melt-quenched amorphous InGaZnO4 (quench rate 270 K/ps), Ga atom (bonded to 4 O; 3.40 Å from the defect) at an O vacancy (charge +2; the missing O was bonded to 1 In, 1 Ga and 2 Zn; nearest metals Ga at 2.2 Å, In at 2.4 Å, Zn at 2.7 Å, Zn at 2.9 Å and Ga at 3.3 Å) / r²SCAN (remark: such values missed their lab check; a learned potential made the glass) / ⁷¹Ga QCC (C_Q): 19.4 MHz / η (EFG): 0.33
amorphous Ga2O3, Ga atom (bonded to 5 O; 2.51 Å from the defect) at interstitial H (charge -1; as a hydroxyl; nearest metals Ga at 2.4 Å, Ga at 2.5 Å, Ga at 2.5 Å, Ga at 2.6 Å and Ga at 2.9 Å) / HSE06 on r2SCAN geometries (remark: such values missed their lab check; a learned potential made the glass; metals trap two of the electrons, and in HSE06 such forms are almost never as stable as charge +1) / ⁷¹Ga QCC (C_Q): 7.2 MHz
amorphous oxide with a metal composition of In:Ga:Zn = 1:3:2, Ga atom (bonded to 4 O at 1.82 to 1.89 Å) (the 3rd highest in coupling of 3 such), pristine structure from quench run 1 / r²SCAN (remark: such values missed their lab check; a learned potential made the glass) / ⁷¹Ga QCC (C_Q): 16.7 MHz / η (EFG): 0.41
amorphous oxide with a metal composition of In:Ga:Zn = 2:2:1, Ga atom (bonded to 4 O at 1.84 to 1.87 Å), pristine structure from quench run 7 / r²SCAN (remark: such values missed their lab check; a learned potential made the glass) / ⁷¹Ga QCC (C_Q): -11.8 MHz / η (EFG): 0.84
amorphous oxide with a metal composition of In:Ga:Zn = 2:1:1, Ga atom (bonded to 5 O at 1.88 to 2.19 Å), pristine structure from quench run 5 / r²SCAN (remark: such values missed their lab check; a learned potential made the glass) / ⁷¹Ga QCC (C_Q): 10.5 MHz / η (EFG): 0.48
amorphous gallium-zinc oxide (5:1 Ga:Zn), Ga atom (bonded to 5 O; 3.66 Å from the defect) at interstitial H (charge +1; as a hydroxyl; nearest metals Zn at 2.4 Å, Ga at 2.6 Å, Ga at 2.6 Å, Zn at 2.8 Å and Zn at 2.8 Å) / HSE06 on r2SCAN geometries (remark: such values missed their lab check; a learned potential made the glass; the sign means little, as η is near 1) / ⁷¹Ga QCC (C_Q): -8.1 MHz
amorphous indium-gallium oxide (1:1 In:Ga), Ga atom (neighbours O at 1.83, 1.85 and 1.89 Å; H at 1.64 Å; nearest metal In at 3.16 Å; 1.64 Å from the defect) at an O vacancy holding two H (charge 0; as two H on metals; the missing O was bonded to 1 In and 2 Ga; nearest metals Ga at 1.9 Å, Ga at 2.0 Å, In at 2.2 Å, In at 3.5 Å and Ga at 3.7 Å) / HSE06 on r2SCAN geometries (remark: such values missed their lab check; a learned potential made the glass) / ⁷¹Ga QCC (C_Q): -16.9 MHz / η (EFG): 0.23
amorphous indium-gallium oxide (1:2 In:Ga), Ga atom (bonded to 5 O at 1.81 to 2.07 Å), pristine structure from quench run 1 / r2SCAN with semicore states (remark: such values missed their lab check; a learned potential made the glass) / ⁷¹Ga QCC (C_Q): -12.2 MHz